Simulation summary

When Mg8HfSi7F48 (R-3, rhombohedral) is calculated with DFT (r2SCAN), the formation energy is -3.66 eV/atom. When Ba3IrO6 (R-3c, rhombohedral) is calculated with DFT (r2SCAN), the formation energy is -2.23 eV/atom.